Q: What does HSE06 on r2SCAN geometries give for a Zn atom (bonded to 4 O at 1.88 to 2.16 Å) in amorphous InGaZnO4 (cooled at 3 K/ps) (defect-free, quenched sample 7) (remark: such values missed their lab check; a learned potential made the glass; the sign means little, as η is near 1)?
A: The ⁶⁷Zn quadrupole coupling constant (C_Q) is -30.4 MHz.